Simulation summary

crystal  functional  remark  migration barrier of the pair of substitutional Bi and a vacancy on Rh sites (along [1-10]) [eV]  migration barrier of the pair of substitutional Bi and a vacancy on Rh sites (along [33-2]) [eV]
Bi diffusion along the Σ11 (113)[1-10] symmetric tilt grain boundary in fcc Rh  DFT (PBEsol)  the same calculation in r2SCAN missed its lab check  1.86  2.62